Simulation summary

baddeleyite-type HfO₂, Hf-site La paired with an interstitial H atom, charge +1, spin 1/2, about C1 symmetry, nucleus: Hf with 7 O at 2.03 to 2.23 Å, 3.1 Å from the atom with the most spin by DD-PBE0 on HSE06 geometries (remark: the isotropic part lacks core polarization) -> isotropic ¹⁷⁷Hf hyperfine coupling a -7.41 MHz, axial ¹⁷⁷Hf hyperfine coupling b (A∥ = a + 2b) -0.33 MHz